Computed values

r²SCAN+rVV10 gives the NiAl(110)/PrHg(110) interface a work of separation of 2.19 J/m², a minimum atom–atom distance between film and substrate of 2.68 Å and a work function of NiAl minus that of PrHg of 1.50 eV.

r²SCAN+rVV10 predicts that Ia-3 Mg3P2(100) on P63/mmc InGaO3(11-20) has a work of separation of 1.82 J/m², a minimum atom–atom distance between film and substrate of 1.94 Å and a dipole-induced potential shift at the interface of 1.44 eV.

r²SCAN+rVV10 predicts that F-43m TaRuSb(110) on C2/m AlNbO4(110) has a work of separation of 1.52 J/m², a minimum atom–atom distance between film and substrate of 1.96 Å and a dipole-induced potential shift at the interface of -0.05 eV.

r²SCAN+rVV10 predicts that the Fe3C(010)/SrCN2(11-20) interface (remark: this method failed a lab check: work of separation) has a work of separation of 0.91 J/m².

r²SCAN+rVV10 predicts that the TiS2(0001)/BAs(111)B interface has a work of separation of 0.74 J/m², a minimum atom–atom distance between film and substrate of 1.97 Å and a dipole-induced potential shift at the interface of 1.03 eV.

r²SCAN+rVV10 predicts that the DyH2(111)/Cu15Si4(110) interface has a work of separation of 2.25 J/m², a minimum atom–atom distance between film and substrate of 1.62 Å and a work function of DyH2 minus that of Cu15Si4 of -1.48 eV.

r²SCAN+rVV10 predicts that the MoSi2(001)/GaP(110) interface (remark: this method failed a lab check: work of separation) has a work of separation of 1.68 J/m².

r²SCAN+rVV10 predicts that Im-3m Cr(100) on Cmcm SnSe(010) (remark: this method failed a lab check: work of separation) has a work of separation of 1.24 J/m².

r²SCAN+rVV10 predicts that the InSe(0001) (P63/mmc)/CdGeAs2(110) interface has a work of separation of 0.21 J/m², a minimum atom–atom distance between film and substrate of 3.42 Å and a dipole-induced potential shift at the interface of -0.01 eV.

r²SCAN+rVV10 predicts that the RbCaF3(100)/CdZnTe2(001) [zincblende (100)] interface has a work of separation of 0.51 J/m², a minimum atom–atom distance between film and substrate of 2.01 Å and a dipole-induced potential shift at the interface of -1.49 eV.

r²SCAN+rVV10 predicts that Pt(111) on ZrO2(110) (polar orthorhombic hafnia structure) (remark: this method failed a lab check: a work of adhesion's change between two substrates) has a work of separation of 1.63 J/m², a work of adhesion Wad (at most 2γ_metal) of 1.63 J/m² and a contact angle of 103 deg.

r²SCAN+rVV10 predicts that the Cu2SnTe3(010)/YAlO3(001) interface (remark: this method failed a lab check: work of separation) has a work of separation of 0.43 J/m².